{"compound": "CoSi₂", "space_group": "Fm-3m", "system": "brittle cleavage along a (111) sheet of Cu solutes occupying Co lattice sites, fluorite lattice, Cu sheet at 2.05 per nm² = 1 per 4 2D primitive cells, neutral cell, interplanar spacing at the cut 1.53 Å, Si termination on both cleaved faces", "method": "RPBE on rescaled r2SCAN geometries", "remark": "not checked against measurements", "change in relaxed ideal work of fracture per Cu atom (energy at the new surface minus that in the bulk, negative if embrittling) [eV]": -0.42, "relaxed (W_sep − W_sep,pure)/W_sep,pure [%]": -5.1, "relaxed cleavage energy (sum over both faces) [J m-2]": 2.49}